formula, space group, case, theory, result
RePt2, No. 194, -, r²SCAN, magnetic moment per atom 0.00 Bohr magnetons per atom
BiSbC3H6Te2Cl2, No. 6, -, rev-vdW-DF2, theoretical density 4.22 g/cc; formation energy with respect to competing phases 35 meV per atom
Cs2CdCoO4, I-4, -, r2SCAN+U, magnetic moment per atom 0.00 Bohr magnetons per atom
Bi6UO12, No. 148, "temperature: 900, bands: hse06, carriers: electrons, doping: 19", strained cells' stresses (r2SCAN), longitudinal elastic stiffness given to AMSET 93 GPa
Ni10Ge2SbO16(10-14) slab, No. 166, -, r²SCAN, surface formation energy 0.81 J m-2
Hf11C8Cl6, P3m1, -, r²SCAN, width of the photon-energy interval showing hyperbolic behaviour 0.00 eV; chroma C* 14; L* value 52; a* value 9; colour coordinate b* -11; minimum plasma energy over polarizations 0.07 eV
tetragonal GeP, I4mm, -, G₀W₀@r2SCAN, G0W0 electron lifetime at 2 eV 19.7 fs; mean free path for inelastic scattering of 2 eV electrons at the G0W0 level 16.4 nm; mean free path for inelastic scattering of 5 eV electrons at the G0W0 level 3.6 nm; G0W0 hole lifetime at 2 eV 14.9 fs; hot-hole inelastic mean free path λh at 2 eV from one-shot GW 12.9 nm
InSnBi, No. 160, -, linear response in PBEsol, dimensionless e-ph coupling constant 1.30
CuNi6O8(100) slab, No. 225, -, r²SCAN, surface formation energy 0.95 J m-2
RbBiF4, No. 62, -, r²SCAN, magnetic moment per atom 0.00 Bohr magnetons per atom
Ta2B2As, No. 166, -, vdW-DF3-opt2, mean atomic volume 12.4 A^3/atom
LaTh4GaAs4, No. 87, spin-orbit: if heavy, "the Boltzmann equation for a metal (on r2SCAN's electron-phonon coupling, with PBEsol's spin-orbit correction)", "phonon-limited electrical resistivity at 300 K 35.50 μΩ·cm; ρph(300 K) along the best-conducting direction (r2SCAN, SOC-corrected where applicable) 30.87 μΩ·cm; r2SCAN electrical resistivity anisotropy ratio (max/min, including any SOC correction) 1.24; electron mean free path λ at 300 K (r2SCAN, with any SOC correction) 7.5 nm; electron transport relaxation time τtr at 300 K (Drude model, r2SCAN, incl. any SOC correction) 14.4 fs; electrical resistivity of a square nanowire 8 nm wide at 300 K (r2SCAN, with any SOC correction) 48.7 μΩ·cm"
Ga2Te5(101) slab, No. 87, -, r2SCAN+rVV10, surface formation energy 0.43 J m-2
TiW3(12-38) slab, No. 166, -, r²SCAN, workfunction 4.11 eV
Li2TiO3, No. 36, -, r2SCAN+U, G 35 GPa; tensile modulus 90 GPa
Cu2Sc2Ge4O13, No. 11, -, r2SCAN+U, bulk modulus 88 GPa